Relaxed structures from a DFT study of Ta substituting for Al at the coincidence interface of NiAl(110) with O-terminated α-quartz SiO2(0001)

They can include metastable forms and reference structures, such as a clean host or a free molecule. Learned potentials proposed many of the starting structures, and made any amorphous part.

A slab (Al91Ni92O96Si40Ta, net moment 1.6 μB), relaxed in r2SCAN with the first 54 atoms held:
320
Lattice="8.5906 0 0 0 20.2483 0 0 0 36.5" pbc="T T F"
Si 1.721 12.199 15.049
O 2.204 10.683 15.067
Si 1.805 7.101 15.336
Si 5.924 9.851 15.316
Si 1.688 17.089 15.341
Si 6.051 14.707 15.378
Si 6.151 19.43 15.353
Si 1.35 2.234 15.541
Si 5.831 4.633 15.468
O 5.475 0.411 16.125
O 1.165 8.38 16.137
O 6.087 8.532 16.229
O 5.422 11.062 16.289
O 6.557 13.489 16.318
O 2.344 15.921 16.283
O 1.01 3.581 16.354
O 2.326 6.003 16.386
O 5.229 15.69 16.383
O 0.728 17.831 16.438
O 6.41 18.176 16.367
O 6.87 3.853 16.504
Al 2.36 9.73 16.47
O 1.416 0.973 16.603
O 4.889 5.296 16.65
O 1.46 12.817 16.575
Al 8.49 4.444 17.481
Al 3.287 5 17.531
Al 5.874 12.322 17.498
Al 5.809 16.915 17.548
Al 3.006 16.685 17.829
Al 0.069 16.781 17.811
Al 0.117 0.612 17.944
Al 2.833 0.674 17.907
Al 5.644 0.659 17.853
Al 0.334 8.46 17.875
Al 0.188 12.48 17.932
Al 2.891 12.56 17.924
Ni 1.487 14.754 17.912
Al 5.774 8.43 17.958
Ni 4.417 14.513 18.017
Ni 7.367 14.653 18.017
Al 5.869 4.613 18.116
Ni 4.17 10.477 18.078
Ni 1.561 18.764 18.133
Ni 7.201 18.951 18.122
Ni 7.101 2.482 18.219
Ni 1.925 3.15 18.195
Ni 1.363 6.28 18.234
Ni 4.206 18.799 18.171
Ni 4.3 2.659 18.31
Ni 7.466 6.517 18.319
Ni 7.521 10.481 18.267
Ni 2.962 8.428 18.371
Ni 1.549 10.507 18.466
O 3.62 18.617 6.503
O 4.516 12.816 6.594
O 8.094 16.005 6.606
O 0.292 10.148 6.721
O 0.009 0.391 6.844
O 4.615 2.852 6.846
O 8.559 5.289 6.85
O 4.352 7.266 6.872
O 5.253 11.876 7.679
O 0.924 4.36 7.767
O 5.015 16.924 7.788
O 0.912 19.723 7.817
O 5.274 1.828 7.908
O 0.966 9.304 7.919
Si 3.85 18.122 8.016
O 5.219 6.628 8.073
Si 4.051 12.869 8.143
Si 7.527 16.323 8.05
Si 8.336 10.338 8.233
O 6.293 17.476 8.171
Si 8.288 0.367 8.43
Si 4.068 2.818 8.367
Si 8.298 5.199 8.441
Si 3.973 7.626 8.402
O 2.63 12.287 8.58
O 6.917 9.772 8.678
O 6.963 14.955 8.744
O 2.582 17.401 8.7
O 2.622 2.277 8.758
O 7.057 4.422 9.072
O 2.669 7.04 9.104
O 4.366 9.041 9.065
O 0.116 11.645 9.105
O 4.423 14.101 9.106
O 8.555 17.044 9.09
O 4.405 19.228 9.069
O 7.018 19.918 9.06
O 0.129 1.6 9.385
O 4.448 3.978 9.425
O 0.093 6.422 9.421
Si 5.735 9.573 9.749
Si 1.529 12.129 9.747
Si 5.807 14.618 9.796
Si 1.384 17.335 9.764
Si 5.695 19.638 9.93
Si 1.565 2.074 9.953
Si 5.846 4.386 10.131
Si 1.427 6.998 10.13
O 5.403 10.952 10.513
O 1.348 13.519 10.524
O 1.289 18.726 10.61
O 5.352 0.792 10.682
O 1.102 8.476 10.688
O 5.47 15.913 10.691
O 1.328 3.461 10.761
O 5.669 5.837 10.816
O 6.234 8.46 10.813
O 2.006 10.987 10.79
O 6.306 13.432 10.78
O 1.713 16.15 10.817
O 2.146 0.96 10.965
O 5.999 18.515 11.059
O 6.157 3.274 11.269
O 1.824 5.999 11.356
Si 1.655 9.666 11.635
Si 5.829 12.111 11.556
Si 1.589 14.737 11.552
Si 6.063 7.129 11.69
Si 5.787 17.074 11.747
Si 1.778 19.813 11.689
Si 5.726 1.823 11.849
Si 1.516 4.524 11.953
O 3.014 9.157 12.33
O 2.978 14.537 12.372
O 7.461 6.893 12.469
O 7.064 11.631 12.46
O 4.531 12.421 12.476
O 0.285 14.746 12.535
O 3.071 19.315 12.512
O 7.15 16.767 12.577
O 4.383 2.006 12.744
O 0.517 10.003 12.728
O 4.487 17.105 12.731
O 0.581 20.114 12.731
O 6.93 1.278 12.766
O 0.125 4.592 12.814
O 4.872 7.339 12.762
O 2.749 4.112 12.925
Si 3.886 13.626 13.338
Si 3.948 8.472 13.431
Si 8.174 15.881 13.443
Si 8.122 11.023 13.493
Si 3.876 18.368 13.533
Si 8.122 0.659 13.641
Si 8.048 5.868 13.561
Si 3.683 3.058 13.719
O 0.822 16.733 14.042
O 4.851 9.607 14.132
O 5.102 14.36 14.114
O 5.176 19.107 14.118
O 0.359 12.251 14.18
O 0.23 1.899 14.435
O 0.664 6.548 14.374
O 4.873 3.827 14.499
O 2.901 13.115 14.5
O 6.826 5.526 14.576
O 3.068 7.731 14.569
O 7.354 10.218 14.66
O 7.588 19.859 14.745
O 2.796 2.309 14.84
O 7.402 15.331 14.755
O 2.925 17.975 14.787
Ni 7.178 16.691 19.723
Ni 4.482 12.615 19.764
Ni 7.212 12.616 19.823
Ni 1.525 16.65 19.847
Ni 4.453 16.68 19.782
Ni 7.221 0.535 19.923
Al 0.12 14.62 19.903
Al 2.965 14.636 19.872
Al 5.851 14.645 19.901
Ni 1.517 0.436 19.989
Ni 4.359 0.493 19.991
Al 0.159 2.54 19.961
Ni 7.339 4.529 20.022
Ni 4.3 4.554 20.017
Al 5.811 6.529 20.038
Al 2.989 6.611 20.007
Ni 7.272 8.546 20
Al 5.836 10.587 19.981
Ni 1.552 12.591 20.019
Al 0.062 18.699 19.988
Al 5.802 18.743 19.991
Al 5.795 2.545 20.129
Ni 1.556 4.576 20.141
Ni 4.517 8.577 20.131
Al 2.92 18.689 20.059
Al 2.913 2.48 20.178
Al 0.157 6.57 20.217
Ni 1.479 8.594 20.245
Al 0.075 10.595 20.237
Al 3.063 10.557 20.167
Al 5.82 12.632 21.949
Ni 1.547 14.628 21.886
Ni 7.241 14.642 21.922
Ni 4.417 14.657 21.896
Al 0.069 16.651 21.899
Al 2.976 16.652 21.905
Al 5.836 16.67 21.914
Al 0.073 0.471 21.999
Al 2.951 0.458 22.047
Al 5.824 0.47 22.017
Ni 7.281 2.497 22.027
Al 0.078 12.637 22.011
Al 3.022 12.632 21.992
Ni 1.488 18.678 22.016
Ni 4.409 18.672 22
Ni 7.243 18.687 22.015
Ni 1.483 2.494 22.094
Ni 4.391 2.498 22.091
Al 0.103 4.527 22.114
Al 2.964 4.53 22.121
Al 5.829 4.522 22.066
Ni 4.407 6.54 22.052
Ni 7.231 6.526 22.093
Ni 1.587 6.558 22.138
Al 2.997 8.57 22.132
Al 5.864 8.56 22.107
Ni 1.572 10.613 22.13
Ni 4.457 10.592 22.112
Ni 7.202 10.617 22.112
Al 0.078 8.572 22.156
Al 0.106 14.638 23.948
Al 2.971 14.642 23.947
Ni 1.537 16.659 23.904
Ni 1.506 0.493 24.032
Ni 4.417 0.474 24.046
Ni 7.241 0.469 24.045
Ni 1.563 12.608 24.023
Ni 7.216 12.627 24.033
Al 5.819 14.655 23.958
Ni 4.402 16.68 23.979
Ni 7.237 16.665 24.003
Al 0.092 18.691 24.021
Al 2.952 18.696 24.005
Al 0.076 2.515 24.105
Al 2.96 2.504 24.097
Al 5.84 2.491 24.101
Ni 4.419 4.507 24.121
Ni 7.245 4.535 24.145
Al 2.999 6.545 24.144
Al 5.82 6.542 24.143
Al 0.096 6.55 24.128
Ni 4.418 8.568 24.131
Al 0.096 10.602 24.096
Al 2.986 10.597 24.104
Al 5.838 10.603 24.127
Ni 4.424 12.617 24.082
Al 5.821 18.688 24.051
Ni 1.528 4.543 24.15
Ni 1.535 8.575 24.16
Ni 7.264 8.572 24.155
Ni 7.276 14.668 25.944
Al 0.179 16.649 25.928
Al 0.108 0.484 26.029
Al 2.947 0.49 26.014
Al 0.091 12.627 25.987
Ni 1.546 14.613 25.974
Ni 4.366 14.681 25.951
Al 2.912 16.661 25.964
Ni 1.538 18.713 26.047
Ni 4.306 18.69 26.033
Ni 7.319 18.659 26.047
Al 5.832 0.387 26.125
Ni 1.527 2.51 26.108
Ni 7.217 2.484 26.15
Al 2.985 4.512 26.134
Ni 1.566 6.554 26.121
Ni 7.241 6.563 26.145
Al 2.987 8.59 26.134
Al 5.819 8.58 26.144
Ni 1.528 10.6 26.099
Ni 4.411 10.609 26.09
Ni 7.263 10.608 26.105
Al 2.999 12.62 26.102
Al 5.786 16.68 26.095
Ni 4.443 2.474 26.154
Al 0.09 4.545 26.167
Al 5.822 4.532 26.185
Ni 4.391 6.56 26.209
Al 0.108 8.553 26.189
Al 5.78 12.701 26.199
Ni 1.483 12.64 27.919
Ni 7.348 12.61 27.938
Ni 7.454 16.658 27.859
Ni 1.56 0.435 27.956
Ni 4.266 0.436 28.004
Ni 7.376 0.461 28.009
Ni 1.56 4.502 28.036
Ni 5.875 14.75 27.957
Ni 1.493 16.641 28.032
Ni 4.195 16.584 27.952
Ni 5.789 18.573 28.002
Ni 7.268 4.51 28.148
Ni 0.143 6.514 28.09
Ni 7.239 8.646 28.095
Ni 1.588 8.666 28.092
Ni 4.384 8.671 28.076
Al 0.066 14.585 28.055
Al 2.998 14.563 28.073
Al 0.104 18.718 28.104
Al 0.132 2.48 28.224
Al 2.943 2.497 28.224
Ni 4.362 4.572 28.154
Al 0.113 10.658 28.216
Al 2.965 10.695 28.162
Al 5.848 10.652 28.155
Al 2.997 18.629 28.177
Ta 5.821 2.403 28.332
Al 2.866 6.607 28.263
Al 5.892 6.64 28.25
Al 5.867 16.743 29.577
Al 5.836 20.116 29.699
Al 0.123 8.024 29.796
Al 5.834 4.482 30.036
Al 8.588 16.641 29.959

A slab (Al91Ni92O96Si40Ta, net moment 1.7 μB), relaxed in r2SCAN with the first 54 atoms held:
320
Lattice="8.5906 0 0 0 20.2483 0 0 0 36.5" pbc="T T F"
Si 1.721 12.199 15.049
O 2.204 10.683 15.067
Si 1.805 7.101 15.336
Si 5.924 9.851 15.316
Si 1.688 17.089 15.341
Si 6.051 14.707 15.378
Si 6.151 19.43 15.353
Si 1.35 2.234 15.541
Si 5.831 4.633 15.468
O 5.475 0.411 16.125
O 1.165 8.38 16.137
O 6.087 8.532 16.229
O 5.422 11.062 16.289
O 6.557 13.489 16.318
O 2.344 15.921 16.283
O 1.01 3.581 16.354
O 2.326 6.003 16.386
O 5.229 15.69 16.383
O 0.728 17.831 16.438
O 6.41 18.176 16.367
O 6.87 3.853 16.504
Al 2.36 9.73 16.47
O 1.416 0.973 16.603
O 4.889 5.296 16.65
O 1.46 12.817 16.575
Al 8.49 4.444 17.481
Al 3.287 5 17.531
Al 5.874 12.322 17.498
Al 5.809 16.915 17.548
Al 3.006 16.685 17.829
Al 0.069 16.781 17.811
Al 0.117 0.612 17.944
Al 2.833 0.674 17.907
Al 5.644 0.659 17.853
Al 0.334 8.46 17.875
Al 0.188 12.48 17.932
Al 2.891 12.56 17.924
Ni 1.487 14.754 17.912
Al 5.774 8.43 17.958
Ni 4.417 14.513 18.017
Ni 7.367 14.653 18.017
Al 5.869 4.613 18.116
Ni 4.17 10.477 18.078
Ni 1.561 18.764 18.133
Ni 7.201 18.951 18.122
Ni 7.101 2.482 18.219
Ni 1.925 3.15 18.195
Ni 1.363 6.28 18.234
Ni 4.206 18.799 18.171
Ni 4.3 2.659 18.31
Ni 7.466 6.517 18.319
Ni 7.521 10.481 18.267
Ni 2.962 8.428 18.371
Ni 1.549 10.507 18.466
O 3.62 18.618 6.503
O 4.513 12.817 6.593
O 8.092 16.007 6.605
O 0.292 10.147 6.722
O 0.007 0.394 6.843
O 4.613 2.854 6.846
O 8.556 5.292 6.85
O 4.351 7.267 6.871
O 5.251 11.876 7.676
O 0.921 4.362 7.765
O 5.013 16.924 7.788
O 0.911 19.724 7.815
O 5.272 1.83 7.907
O 0.966 9.303 7.92
Si 7.526 16.324 8.049
Si 3.849 18.122 8.016
O 5.218 6.629 8.072
Si 4.05 12.869 8.143
Si 8.335 10.336 8.233
O 6.292 17.476 8.171
Si 8.287 0.368 8.429
Si 4.066 2.819 8.366
Si 8.296 5.2 8.44
Si 3.971 7.627 8.402
O 2.628 12.287 8.579
O 6.916 9.77 8.678
O 6.962 14.955 8.741
O 2.579 17.402 8.698
O 2.62 2.278 8.757
O 7.056 4.423 9.072
O 2.668 7.04 9.104
O 4.365 9.041 9.065
O 0.115 11.643 9.105
O 4.423 14.099 9.107
O 8.553 17.045 9.09
O 4.403 19.228 9.071
O 7.016 19.919 9.058
O 0.129 1.599 9.385
O 4.447 3.979 9.425
O 0.092 6.423 9.422
Si 5.734 9.573 9.749
Si 1.529 12.128 9.747
Si 5.808 14.618 9.795
Si 1.382 17.335 9.763
Si 5.694 19.638 9.929
Si 1.565 2.074 9.953
Si 5.845 4.386 10.131
Si 1.427 6.998 10.13
O 5.403 10.953 10.513
O 1.347 13.518 10.524
O 1.287 18.725 10.611
O 5.352 0.791 10.682
O 1.102 8.476 10.689
O 5.471 15.912 10.691
O 1.327 3.461 10.762
O 5.668 5.837 10.817
O 6.233 8.46 10.813
O 2.006 10.987 10.791
O 6.308 13.431 10.778
O 1.712 16.15 10.815
O 2.147 0.959 10.964
O 6 18.515 11.058
O 6.157 3.274 11.268
O 1.823 5.998 11.356
Si 1.655 9.666 11.636
Si 5.829 12.111 11.555
Si 1.588 14.737 11.551
Si 6.063 7.129 11.69
Si 5.788 17.074 11.746
Si 1.778 19.813 11.689
Si 5.725 1.823 11.849
Si 1.516 4.524 11.953
O 3.014 9.156 12.33
O 2.977 14.537 12.372
O 7.461 6.893 12.469
O 7.064 11.631 12.46
O 4.531 12.423 12.475
O 0.285 14.746 12.534
O 3.071 19.315 12.512
O 7.15 16.767 12.577
O 4.382 2.006 12.743
O 0.517 10.003 12.729
O 4.487 17.105 12.73
O 0.581 20.116 12.731
O 6.929 1.279 12.766
O 0.125 4.592 12.814
O 4.872 7.339 12.764
O 2.749 4.112 12.925
Si 3.886 13.626 13.338
Si 3.948 8.472 13.431
Si 8.174 15.881 13.443
Si 8.122 11.023 13.493
Si 3.876 18.368 13.533
Si 8.122 0.66 13.641
Si 8.047 5.869 13.561
Si 3.683 3.058 13.72
O 0.822 16.733 14.042
O 4.851 9.607 14.132
O 5.101 14.361 14.114
O 5.176 19.107 14.118
O 0.359 12.251 14.18
O 0.23 1.9 14.435
O 0.664 6.548 14.374
O 4.873 3.827 14.5
O 2.901 13.115 14.499
O 6.825 5.526 14.576
O 3.068 7.731 14.57
O 7.354 10.218 14.66
O 7.588 19.859 14.745
O 2.796 2.309 14.84
O 7.402 15.331 14.755
O 2.925 17.975 14.787
Ni 7.175 16.688 19.713
Ni 4.48 12.613 19.77
Ni 7.213 12.613 19.828
Ni 4.455 16.677 19.775
Ni 7.222 0.535 19.931
Al 0.119 14.621 19.902
Al 2.965 14.636 19.871
Al 5.851 14.644 19.899
Ni 1.524 16.651 19.85
Ni 1.516 0.435 19.987
Ni 4.361 0.493 19.997
Al 0.158 2.54 19.961
Ni 7.34 4.531 20.024
Ni 4.298 4.556 20.015
Al 5.811 6.529 20.04
Al 2.987 6.612 20.008
Ni 7.272 8.546 20
Al 5.837 10.586 19.981
Ni 1.552 12.592 20.017
Al 0.06 18.697 19.986
Al 5.802 18.742 19.992
Al 5.795 2.545 20.129
Ni 1.556 4.576 20.138
Ni 4.516 8.579 20.129
Al 2.921 18.689 20.057
Al 2.913 2.478 20.176
Al 0.159 6.571 20.219
Al 0.077 10.593 20.237
Al 3.06 10.556 20.168
Ni 1.481 8.595 20.25
Ni 1.545 14.638 21.883
Ni 7.24 14.639 21.922
Ni 4.419 14.654 21.893
Al 0.063 16.653 21.897
Al 2.982 16.654 21.902
Al 5.836 16.673 21.907
Al 0.077 0.472 22.003
Al 2.945 0.456 22.048
Al 5.825 0.476 22.025
Ni 7.283 2.501 22.031
Al 0.079 12.638 22.009
Al 3.019 12.633 21.989
Al 5.821 12.632 21.955
Ni 1.486 18.671 22.01
Ni 4.407 18.682 22
Ni 7.244 18.698 22.015
Ni 1.486 2.493 22.088
Ni 4.386 2.495 22.092
Al 0.109 4.527 22.113
Al 2.962 4.529 22.122
Al 5.825 4.519 22.064
Ni 4.403 6.538 22.051
Ni 7.233 6.524 22.094
Ni 1.59 6.558 22.145
Al 2.997 8.569 22.139
Al 5.862 8.561 22.107
Ni 1.57 10.609 22.135
Ni 4.456 10.596 22.109
Ni 7.203 10.619 22.109
Al 0.079 8.57 22.162
Al 0.105 14.641 23.944
Al 2.971 14.646 23.939
Ni 1.536 16.662 23.904
Ni 1.507 0.489 24.041
Ni 1.562 12.61 24.01
Ni 7.223 12.627 24.042
Al 5.82 14.654 23.957
Ni 4.409 16.684 23.969
Ni 7.232 16.667 23.995
Al 0.094 18.693 24.02
Al 2.948 18.697 24.004
Al 5.822 18.693 24.031
Ni 4.403 0.472 24.056
Ni 7.252 0.475 24.06
Al 0.086 2.511 24.1
Al 2.953 2.498 24.095
Al 5.838 2.486 24.102
Ni 4.41 4.494 24.12
Ni 7.248 4.521 24.13
Al 0.102 6.546 24.136
Al 5.813 6.535 24.124
Ni 4.414 8.563 24.137
Al 0.095 10.599 24.099
Al 2.985 10.594 24.104
Al 5.836 10.607 24.13
Ni 4.415 12.618 24.089
Ni 1.535 4.542 24.157
Al 3 6.543 24.162
Ni 1.538 8.571 24.183
Ni 7.261 8.566 24.152
Ni 4.354 14.687 25.945
Ni 7.287 14.674 25.946
Al 0.177 16.658 25.923
Al 2.946 0.475 26.043
Al 0.104 12.635 25.986
Ni 1.55 14.624 25.964
Al 2.914 16.672 25.956
Ni 4.333 18.687 26.007
Ni 7.295 18.655 26.026
Al 5.827 0.406 26.105
Al 0.111 0.469 26.055
Ni 1.53 2.51 26.102
Ni 4.389 2.47 26.12
Ni 7.265 2.472 26.119
Ni 7.181 6.553 26.141
Al 5.817 8.616 26.137
Ni 1.53 10.586 26.107
Ni 4.386 10.622 26.088
Ni 7.278 10.627 26.107
Al 2.993 12.626 26.099
Al 5.787 16.663 26.087
Ni 1.536 18.709 26.051
Al 2.986 4.528 26.158
Al 5.822 4.495 26.169
Al 0.089 4.551 26.166
Ni 1.572 6.559 26.15
Ni 4.468 6.561 26.236
Al 0.094 8.542 26.203
Al 2.993 8.575 26.167
Al 5.782 12.713 26.19
Ni 7.351 12.636 27.934
Ni 1.491 12.66 27.916
Ni 4.187 16.593 27.941
Ni 7.459 16.66 27.851
Ni 1.566 0.445 27.978
Ni 4.338 0.462 28.022
Ni 7.294 0.48 28.019
Ni 5.867 14.759 27.95
Ni 1.493 16.682 28.031
Ni 5.789 18.535 27.964
Ni 7.254 4.424 28.14
Ni 1.532 4.492 28.054
Ni 0.06 6.468 28.079
Ni 1.545 8.614 28.129
Ni 4.433 8.688 28.099
Ni 7.208 8.776 28.102
Al 0.082 14.602 28.054
Al 2.996 14.578 28.073
Al 0.071 18.762 28.099
Al 0.141 2.435 28.217
Al 5.81 2.433 28.179
Al 2.952 2.479 28.224
Ni 4.403 4.548 28.155
Al 0.142 10.698 28.234
Al 2.941 10.685 28.17
Al 5.811 10.729 28.155
Al 3.023 18.675 28.166
Al 2.942 6.586 28.28
Ta 5.98 6.645 28.36
Al 5.864 16.725 29.569
Al 5.836 19.988 29.701
Al 8.557 7.963 29.778
Al 8.587 16.678 29.952
Al 5.839 4.532 30.052

A slab (Al91Ni92O96Si40Ta, net moment 1.9 μB), relaxed in r2SCAN with the first 54 atoms held:
320
Lattice="8.5906 0 0 0 20.2483 0 0 0 36.5" pbc="T T F"
Si 1.721 12.199 15.049
O 2.204 10.683 15.067
Si 1.805 7.101 15.336
Si 5.924 9.851 15.316
Si 1.688 17.089 15.341
Si 6.051 14.707 15.378
Si 6.151 19.43 15.353
Si 1.35 2.234 15.541
Si 5.831 4.633 15.468
O 5.475 0.411 16.125
O 1.165 8.38 16.137
O 6.087 8.532 16.229
O 5.422 11.062 16.289
O 6.557 13.489 16.318
O 2.344 15.921 16.283
O 1.01 3.581 16.354
O 2.326 6.003 16.386
O 5.229 15.69 16.383
O 0.728 17.831 16.438
O 6.41 18.176 16.367
O 6.87 3.853 16.504
Al 2.36 9.73 16.47
O 1.416 0.973 16.603
O 4.889 5.296 16.65
O 1.46 12.817 16.575
Al 8.49 4.444 17.481
Al 3.287 5 17.531
Al 5.874 12.322 17.498
Al 5.809 16.915 17.548
Al 3.006 16.685 17.829
Al 0.069 16.781 17.811
Al 0.117 0.612 17.944
Al 2.833 0.674 17.907
Al 5.644 0.659 17.853
Al 0.334 8.46 17.875
Al 0.188 12.48 17.932
Al 2.891 12.56 17.924
Ni 1.487 14.754 17.912
Al 5.774 8.43 17.958
Ni 4.417 14.513 18.017
Ni 7.367 14.653 18.017
Al 5.869 4.613 18.116
Ni 4.17 10.477 18.078
Ni 1.561 18.764 18.133
Ni 7.201 18.951 18.122
Ni 7.101 2.482 18.219
Ni 1.925 3.15 18.195
Ni 1.363 6.28 18.234
Ni 4.206 18.799 18.171
Ni 4.3 2.659 18.31
Ni 7.466 6.517 18.319
Ni 7.521 10.481 18.267
Ni 2.962 8.428 18.371
Ni 1.549 10.507 18.466
O 3.62 18.617 6.502
O 4.515 12.817 6.594
O 8.096 16.002 6.606
O 0.292 10.147 6.722
O 0.007 0.394 6.843
O 4.614 2.853 6.846
O 8.557 5.292 6.85
O 4.347 7.269 6.869
O 5.252 11.877 7.678
O 0.922 4.362 7.765
O 5.015 16.922 7.786
O 0.911 19.725 7.816
O 5.273 1.829 7.908
O 0.966 9.303 7.92
Si 7.528 16.322 8.049
Si 3.851 18.121 8.015
O 5.217 6.63 8.068
Si 4.05 12.87 8.143
Si 8.336 10.337 8.232
O 6.294 17.475 8.166
Si 8.287 0.369 8.43
Si 4.067 2.82 8.366
Si 8.297 5.2 8.441
Si 3.971 7.626 8.402
O 2.629 12.288 8.579
O 6.916 9.772 8.677
O 6.963 14.955 8.744
O 2.582 17.4 8.698
O 2.621 2.279 8.758
O 7.056 4.423 9.072
O 2.67 7.039 9.106
O 4.366 9.04 9.065
O 0.116 11.644 9.105
O 4.423 14.101 9.106
O 8.555 17.044 9.089
O 4.404 19.227 9.069
O 7.016 19.919 9.059
O 0.128 1.6 9.385
O 4.447 3.98 9.425
O 0.093 6.423 9.422
Si 5.735 9.573 9.748
Si 1.529 12.128 9.747
Si 5.807 14.619 9.796
Si 1.384 17.334 9.763
Si 5.695 19.638 9.93
Si 1.565 2.074 9.953
Si 5.846 4.386 10.131
Si 1.427 6.998 10.13
O 5.403 10.953 10.512
O 1.347 13.518 10.525
O 1.289 18.725 10.61
O 5.352 0.793 10.682
O 1.102 8.476 10.689
O 5.47 15.914 10.69
O 1.327 3.461 10.762
O 5.669 5.838 10.816
O 6.234 8.461 10.813
O 2.007 10.986 10.789
O 6.305 13.433 10.781
O 1.713 16.149 10.816
O 2.147 0.959 10.963
O 5.999 18.516 11.059
O 6.157 3.275 11.268
O 1.823 5.999 11.357
Si 1.655 9.666 11.635
Si 5.829 12.111 11.556
Si 1.589 14.736 11.552
Si 6.063 7.13 11.69
Si 5.788 17.075 11.747
Si 1.778 19.813 11.688
Si 5.725 1.824 11.849
Si 1.515 4.524 11.954
O 3.014 9.157 12.33
O 2.978 14.537 12.372
O 7.461 6.893 12.469
O 7.064 11.631 12.46
O 4.531 12.421 12.477
O 0.285 14.746 12.535
O 3.07 19.315 12.512
O 7.15 16.767 12.577
O 4.382 2.006 12.743
O 0.517 10.004 12.728
O 4.487 17.105 12.731
O 0.58 20.115 12.729
O 6.929 1.279 12.766
O 0.125 4.592 12.815
O 4.872 7.339 12.762
O 2.749 4.112 12.926
Si 3.886 13.625 13.338
Si 3.948 8.473 13.431
Si 8.174 15.881 13.443
Si 8.122 11.024 13.493
Si 3.876 18.368 13.533
Si 8.122 0.66 13.641
Si 8.047 5.869 13.562
Si 3.683 3.058 13.72
O 0.822 16.733 14.042
O 4.851 9.607 14.132
O 5.102 14.36 14.113
O 5.176 19.107 14.118
O 0.358 12.251 14.18
O 0.231 1.899 14.434
O 0.664 6.548 14.374
O 4.874 3.826 14.5
O 2.901 13.115 14.5
O 6.825 5.527 14.576
O 3.068 7.731 14.569
O 7.354 10.218 14.659
O 7.587 19.859 14.744
O 2.797 2.309 14.84
O 7.402 15.331 14.755
O 2.925 17.975 14.787
Ni 7.174 16.691 19.713
Ni 4.482 12.613 19.765
Ni 7.215 12.616 19.831
Ni 1.527 16.652 19.845
Ni 4.455 16.678 19.774
Ni 7.221 0.532 19.929
Al 0.12 14.622 19.9
Al 2.966 14.635 19.87
Al 5.851 14.644 19.899
Ni 1.516 0.437 19.99
Ni 4.361 0.493 19.998
Al 0.157 2.54 19.963
Ni 7.337 4.528 20.026
Ni 4.3 4.555 20.018
Al 5.813 6.528 20.04
Al 2.989 6.611 20.006
Ni 7.274 8.546 19.994
Al 5.838 10.587 19.98
Ni 1.552 12.595 20.021
Al 0.061 18.699 19.988
Al 5.801 18.743 19.995
Al 5.796 2.544 20.131
Ni 1.557 4.576 20.14
Ni 4.52 8.578 20.125
Al 2.922 18.692 20.06
Al 2.914 2.479 20.178
Al 0.156 6.568 20.218
Ni 1.477 8.591 20.243
Al 0.077 10.594 20.238
Al 3.061 10.555 20.166
Ni 1.547 14.63 21.883
Ni 7.242 14.642 21.92
Ni 4.418 14.654 21.895
Al 0.065 16.651 21.887
Al 2.982 16.654 21.895
Al 5.832 16.673 21.904
Al 0.076 0.474 22.008
Al 5.824 0.475 22.029
Ni 7.282 2.499 22.031
Al 0.08 12.638 22.015
Al 3.021 12.629 21.991
Al 5.821 12.633 21.952
Ni 1.488 18.676 22.013
Ni 4.407 18.681 22.011
Ni 7.244 18.696 22.019
Al 2.947 0.459 22.054
Ni 1.483 2.496 22.088
Ni 4.391 2.496 22.097
Al 0.105 4.526 22.118
Al 2.965 4.53 22.123
Al 5.828 4.52 22.071
Ni 4.408 6.542 22.051
Ni 7.232 6.519 22.097
Ni 1.588 6.555 22.139
Al 2.997 8.569 22.128
Al 5.869 8.56 22.102
Ni 1.571 10.609 22.133
Ni 4.458 10.591 22.104
Ni 7.205 10.625 22.112
Al 0.077 8.57 22.154
Al 2.971 14.642 23.941
Ni 1.534 16.64 23.876
Ni 1.567 12.61 24.026
Ni 7.215 12.627 24.047
Al 0.103 14.633 23.952
Al 5.823 14.656 23.955
Ni 4.4 16.683 23.971
Ni 7.239 16.658 23.97
Al 0.105 18.689 24.021
Al 2.933 18.697 24.012
Al 5.823 18.69 24.05
Ni 1.506 0.497 24.051
Ni 4.405 0.469 24.068
Ni 7.252 0.464 24.06
Al 0.084 2.518 24.109
Al 2.952 2.502 24.095
Al 5.842 2.485 24.102
Ni 4.417 4.501 24.128
Al 0.102 6.549 24.129
Al 2.998 6.546 24.145
Al 5.82 6.542 24.137
Ni 4.42 8.566 24.123
Ni 7.267 8.571 24.148
Al 0.097 10.603 24.096
Al 2.99 10.597 24.099
Al 5.838 10.603 24.122
Ni 4.422 12.622 24.08
Ni 1.533 4.545 24.156
Ni 7.247 4.533 24.158
Ni 1.536 8.576 24.16
Ni 4.362 14.69 25.947
Al 0.18 16.644 25.907
Al 2.901 16.683 25.947
Al 0.099 12.63 25.992
Ni 1.565 14.615 25.981
Ni 7.27 14.662 25.957
Ni 4.287 18.695 26.013
Ni 7.372 18.664 26.049
Al 5.833 0.393 26.127
Al 0.104 0.513 26.066
Al 2.942 0.481 26.062
Ni 1.549 2.525 26.108
Ni 4.397 2.471 26.116
Ni 7.236 2.511 26.122
Al 2.985 4.529 26.145
Ni 1.568 6.567 26.129
Ni 7.243 6.56 26.134
Al 2.991 8.589 26.131
Al 5.822 8.59 26.134
Ni 1.531 10.597 26.101
Ni 4.409 10.608 26.079
Ni 7.267 10.616 26.104
Al 3.005 12.613 26.098
Al 5.785 16.684 26.07
Ni 1.478 18.734 26.129
Al 5.813 4.533 26.178
Al 0.104 4.553 26.184
Ni 4.401 6.567 26.198
Al 0.104 8.553 26.184
Al 5.778 12.697 26.194
Ni 7.44 16.593 27.815
Ni 1.5 12.633 27.923
Ni 7.343 12.617 27.939
Ni 4.188 16.606 27.931
Ni 5.806 18.552 27.917
Ni 1.545 0.499 28.012
Ni 4.349 0.496 28.05
Ni 7.316 0.577 28.045
Ni 5.826 14.711 27.972
Ni 1.487 16.646 28.006
Ni 1.58 4.514 28.062
Ni 0.116 6.494 28.103
Ni 1.579 8.649 28.085
Ni 4.389 8.677 28.067
Ni 7.238 8.669 28.087
Al 3.034 14.544 28.071
Al 0.097 14.57 28.063
Al 0.13 2.529 28.233
Al 2.978 2.528 28.246
Al 5.798 2.497 28.176
Ni 7.241 4.517 28.151
Ni 4.369 4.606 28.169
Al 5.904 6.669 28.224
Al 0.117 10.661 28.212
Al 2.967 10.684 28.162
Al 5.841 10.662 28.151
Al 3.005 18.695 28.196
Al 2.885 6.606 28.273
Ta 0.044 18.749 28.257
Al 5.883 16.769 29.541
Al 5.921 19.97 29.673
Al 0.104 8.021 29.786
Al 5.826 4.579 30.007
Al 0.002 16.605 29.974
